Simulation summary

r2SCAN+rVV10 gives an I atom (in ISi; bonded to Si) of reacted SiI4 (split into ISi (on Cu) and 3 × I (on Cu)) on bare Cu(111) (coverage 1.14 per nm²) (remark: other products may be lower) an iodine–silicon bond length of 2.44 Å and a z − z(top heavy atom of the adsorbate-free surface) of 4.1 Å.
BEEF-vdW on rescaled rev-vdW-DF2 geometries predicts that Br in place of one Al atom 1.1 Å below the Al-terminated Al3Ti(110) surface (Br relaxes off the site) (remark: the same calculation in rev-vdW-DF2 missed its lab check on pure metals) has a substitutional formation energy E_f (μ_Br from gaseous HBr minus 1/2 H2, μ_Al from bulk solid Al) of 0.73 eV and an energy change on moving the impurity to this site from an equivalent site 4.0 Å below the surface of -1.41 eV.